DFT results

When *SiH3F → *SiH3 + *F over Ir(100) is calculated with rev-vdW-DF2 (remark: this method missed its lab check; it probably has a faster way to split; only an estimate, as no saddle converged; a reactant or product has no intact minimum), the transition-state energy relative to the gas-phase reactant is -0.14 eV.